Calculated properties

Calculations on the (110) surface of NbSn in P213 with r²SCAN yield a WF of 4.24 eV. Calculations on the (111) surface of Nb4Mo2AlBi in Pmmm with r²SCAN yield a WF of 3.76 eV. Calculations on an ordered CoAs0.5P0.5(10-1) slab in P21/m, #11 with r²SCAN yield a WF of 5.31 eV. With r²SCAN, we obtain for an YCoGe2(001) slab in Cmcm, #63 (without spin polarization) a WF of 4.19 eV. Calculations on a Ti3W5Ru2(103) slab in P4/mmm, #123 with r²SCAN yield a WF of 4.14 eV. Calculations on a GaTi3N2(10-10) slab in P63/mmc, #194 with r²SCAN yield a WF of 4.03 eV. With r²SCAN, we obtain for a Sc2Mn3Co(112) slab in Cmcm, #63 a WF of 3.41 eV. Calculations on the (110) surface of Ta3P in P42/n with r²SCAN yield a WF of 3.49 eV. With r²SCAN, we obtain for an Y2Co3Ru(11-23) slab in R-3m, #166 a WF of 3.42 eV. Calculations on a NaBi(111) slab in P4/mmm, #123 with r²SCAN+rVV10 yield a WF of 3.54 eV. Calculations on the (101) surface of Sr2RuO5 in Pnma with r²SCAN yield a WF of 4.27 eV. Calculations on a ScHg2Sn(110) slab in Cmcm, #63 with r²SCAN+rVV10 yield a WF of 4.35 eV. Calculations on a Fe6SiB(30-1) slab in P21/m, #11 with r²SCAN yield a WF of 4.53 eV. Calculations on the (101) surface of CaNiN in P42/mmc (no spin) with PBEsol yield a WF of 2.76 eV. Calculations on a Sc2NiCu(110) slab in Amm2, #38 (without spin polarization) with r²SCAN yield a WF of 3.34 eV. Calculations on a FeNi3(112) slab in I4/mmm, #139 with r²SCAN yield a WF of 5.00 eV. With r²SCAN, we obtain for the (001) surface of BaCo8RuSi4 in I4/mcm a WF of 2.85 eV. With r²SCAN+rVV10, we obtain for the (100) surface of NaHgAs in Pnma a WF of 2.81 eV. With r²SCAN, we obtain for a NaCaNi2Ti8N12(100) slab in C2/m, #12 a WF of 4.38 eV. With PBEsol, we obtain for the (001) surface of YFe in Pnma (no spin) a WF of 3.49 eV. With r²SCAN, we obtain for the (301) surface of Ca4MgNiSi2 in I4/mcm (no spin) a WF of 2.99 eV. With r²SCAN, we obtain for a Ti2BC(223) slab in C2/m, #12 a WF of 4.05 eV. With r²SCAN, we obtain for a NiPd2Zn(103) slab in I4/mmm, #139 a WF of 4.35 eV. Calculations on an orthorhombic cobalt diselenide(010) slab in Pnnm, #58 with r²SCAN yield a WF of 4.88 eV.